Calculated properties

Crystal; Symmetry; Functional; Result
Pt4Y3Ca3; Amm2; r2SCAN; "volume-normalized absorption cross section of a small nanosphere in water (400–700 nm) 23 μm²/μm³; volume-normalized absorption cross section of a small nanosphere in water (700–1350 nm) 6.2 μm²/μm³"
Ba3VBS7; Pnma; r2SCAN+rVV10; "Bader volume averaged over Ba sites 26.5 Å3; Bader volume averaged over V sites 9.4 Å3; Bader volume averaged over B sites 4.7 Å3; Bader volume averaged over S sites 30.8 Å3"